Calculated properties

AlN(10-10) with one NH2 adsorbed at each top-layer Al site and one H at each top-layer N site, C atom (in C2H5Zn; bonded to 2 H, C and Zn) of the adsorbed product of the step N-H* + ZnEt2 → N-ZnEt* + C2H6, adsorbate coverage of 1.08 per nm² by PBEsol ΔSCF on r²SCAN+rVV10 geometries (remark: its lab check passed, but had no case like this; the product may have lower forms) → binding energy Eb of the carbon 1s level with respect to the vacuum level of the surface without adsorbates (calibrated to one measured line) 288.12 eV